- the gas-phase dissociative ionization e⁻ + ZnEtBr → ZnBr⁺ + C2H5 + 2 e⁻: ωB97M-V//ωB97X-D3(BJ) (remark: not checked against measurements) thermodynamic threshold energy at 0 K 11.54 eV
- gas-phase dissociative ionization e⁻ + BF3(NCMe) → BF2(NCMe)⁺ + F + 2 e⁻, NCMe: acetonitrile: r2SCAN-D4//ωB97X-D3(BJ) (remark: not checked against measurements) thermodynamic threshold energy at 0 K 12.22 eV